Calculated properties

| compound | symmetry | case | functional | D(E) averaged from about 0.4 eV below to about 0.4 eV above E_F [states/eV per atom] |
|---|---|---|---|---|
| IrPt3Sb8 | R-3 | V_Sb (q = 0) center (next to 3 Pt and 1 Sb), calculated in a cell of 24 atoms | r2SCAN | 0.376 |
| CaMg3Bi3 | R-3 | neutral O interstitial, 28-atom cell | r2SCAN | 0.293 |